Calculated properties

With harmonic transition-state theory on rev-vdW-DF2, we obtain for the reaction Pt(CH2)(CH3)(cod)* → Pt(CH3)(cod)* + CH2* on Pt(111) (cod: 1,5-cyclooctadiene) (remark: this method missed its lab check on barriers; an adsorbate's ring lies on the surface, and has nearly left its metal) a log₁₀ of the forward rate constant kf (s⁻¹) at 200 °C of 9.4, a log₁₀ of the forward rate constant kf (s⁻¹) at 300 °C of 10.2 and a log₁₀ of the forward rate constant kf (s⁻¹) at 400 °C of 10.7.